A S atom occupying a P lattice site (S_P) in La4GePTe2 [P2/m] (1/4 substitution) was studied in PBEsol, where its substitution energy equals -1.20 eV.
Within HSE06, Ni substituting for Al in ScAlO3 perovskite [Pnma] (1 in 8) is found to have a substitution energy of 5.56 eV.
A Cu atom occupying a Fe lattice site (Cu_Fe) (next to 8 Fe) in D03 GaFe3 (1/24 substitution) was studied in PET-OMat-S (machine-learned potential), where its substitution energy equals 0.50 eV.
A Ti atom occupying a vanadium lattice site (Ti_V) in VNaO2F2 [P21] (1/4 substitution) was studied in HSE06, where its substitution energy equals 0.20 eV.
Cl substituting for S (site 1 of 2) in Sc4SeS3 [Cmmm] (1 in 12) was studied in r2SCAN, where its substitution energy equals 2.09 eV.
An In atom occupying a Sb lattice site (In_Sb) (5-fold site) in stibnite (Sb2S3) (1/16 substitution) was studied in r2SCAN+rVV10, where its substitution energy equals -0.57 eV.
Within r2SCAN+D3(BJ)-ATM, a P atom occupying an As lattice site (P_As) in VAg2AsO6 [P-1] (1/4 substitution) (remark: doubtful: it includes the strain energy of another functional's geometry) is found to have a substitution energy of -3.94 eV.
A Bi atom occupying a Ge lattice site (Bi_Ge) (5-fold site) in Ni2ZrGe3 [I4/mmm] (1/12 substitution) was studied in rVV10 (remark: doubtful: it includes the strain energy of another functional's geometry), where its substitution energy equals 1.82 eV.
Within r2SCAN, a Ga atom occupying an Al lattice site (Ga_Al) in Al3ZnMg3 [P63/m] (1/12 substitution) is found to have a substitution energy of -0.12 eV.
Within SCAN+rVV10, a Nb atom occupying a Ti lattice site (Nb_Ti) in TiSi2 [P3212] (1/9 substitution) (remark: doubtful: it includes the strain energy of another functional's geometry) is found to have a substitution energy of -0.12 eV.
A Nb atom occupying a Si lattice site (Nb_Si) (site 2 of 2) in y-Y2Si2O7 (1/8 substitution) was studied in PBEsol, where its substitution energy equals 2.89 eV.
An In atom occupying a W lattice site (In_W) in WB [C2/c] (1/14 substitution) was studied in GAM (remark: doubtful: it includes the strain energy of another functional's geometry), where its substitution energy equals 4.75 eV.